According to optB86b-vdW, single-layer ZrSe₂ stacked on polar single-layer Ga₂Se₃ with the α-In₂Se₃ structure (1×1-on-1×1 interface, polar layer strained to the common lattice, its dipole oriented away from the ZrSe₂ adjoining its hexacoordinate side) (remark: not checked against measurements) has an out-of-plane electrostatic potential difference Δφ, vacuum above minus below of -1.136 V.

At the optB86b-vdW level, ML HfSe₂ atop polar ML CuBiP₂Se₆ (√3×√3 HfSe₂ on the Cu side of the 1×1 polar layer, rotated 30°, polar layer strained to match and polarized toward the interface) (remark: not checked against measurements) shows an out-of-plane electrostatic potential difference Δφ, vacuum above minus below of 0.204 V.

According to optB86b-vdW, monolayer H-MoTe2 on a polar monolayer of CuBiP2S6 (√3×√3 on 1×1 cells, rotated by 30°, the polar layer strained to fit, the polar layer's dipole towards H-MoTe2, which lies on its side with the Cu) (remark: not checked against measurements) has an out-of-plane electrostatic potential difference Δφ, vacuum above minus below of 0.337 V.